Computed values

[GAM] Zn3Sc4Si in R-3m, #166 (remark: doubtful: it includes the strain energy of another functional's geometry): E_form = -0.34 eV/atom